crystal; symmetry; theory; formation energy per atom [eV/atom]
Cu₂NiMg; I4/mmm, tetragonal; r²SCAN; -0.01
GaZnPt₂Y; I4̄m2, tetragonal; r²SCAN; -0.95
Pd4Sb; Cmmm; r²SCAN; -0.29
Au₇K₄Ge₂; R3̄m, rhombohedral; r²SCAN; -0.37